Simulation summary

## tetragonal yttrium orthovanadate (space group No. 141), point defect W_V, site fraction 1/6
DFT (r2SCAN) results
lattice constant a: 7.147 Å
lattice constant c: 6.360 Å
change in volume per atom: 1.493 %

## monoclinic Mg₅VO₆ (space group No. 12), point defect N_O (site 2 of 2), site fraction 1/18
DFT (r2SCAN) results
net spin moment of the cell: 8 μB
largest spin moment on one atom: 2.344 μB